First-principles data

monoclinic hafnium oxide (space group P2₁/c), complex formed by a sulfur substitutional on oxygen and copper at an interstitial site (S_O–Cuᵢ), charge 0, spin 1/2, on the O site with 3 Hf at a mean 2.08 Å, about C1 symmetry, nucleus: Hf with 7 O at 2.03 to 2.29 Å, 4.4 Å from the atom with the most spin
functional: r2SCAN on HSE06 geometries
remark: hardly checked against measurements for such a metal; this charge is never the stable one; the orbital term is left out, and may be large; the isotropic part lacks core polarization
¹⁷⁷Hf isotropic hyperfine parameter a_iso: 41.3 MHz
¹⁷⁷Hf anisotropic hyperfine parameter b (A∥ = a + 2b): 1.09 MHz